When the fluorine-phosphorus pair (F$_{\mathrm{C}}$–P$_{\mathrm{C}}$) in 4H-silicon carbide (4H polytype, charge +1, spin 1/2, on the quasi-cubic site of C and the quasi-cubic site of C, about C1 symmetry, nucleus: C with 4 Si at 1.87 to 1.89 Å, 4.98 Å from the atom with the most spin) is calculated with r2SCAN on HSE06 geometries (remark: in a test radical the isotropic part was over 25% off the all-electron value), the carbon-13 contact hyperfine coupling is 31.0 MHz and the dipolar ¹³C hyperfine coupling constant T (A∥ = a$_{iso}$ + 2T) is 2.53 MHz.
When Pd on C's site in C (space group Fd-3m) (charge 0, spin 1, about C3v symmetry, nucleus: C with 4 C at 1.51 to 1.56 Å and 1 Pd at 2.49 Å, 2.49 Å from the atom with the most spin, mean of 3 alike) is calculated with r2SCAN on HSE06 geometries (remark: in a test radical the isotropic part was over 25% off the all-electron value), the carbon-13 contact hyperfine coupling is -6.66 MHz and the dipolar ¹³C hyperfine coupling constant T (A∥ = a$_{iso}$ + 2T) is 0.41 MHz.